At the rMS-RPBEl level, Yb2AgPtSb2 [No. 115] shows an atomic volume of 24.4 Å3/atom.

At the CAM-B3LYP level, CsHF [No. 12] (+1.5% uniaxial strain along [100], other dimensions held) shows a calculated minimum direct energy gap of 10.43 eV.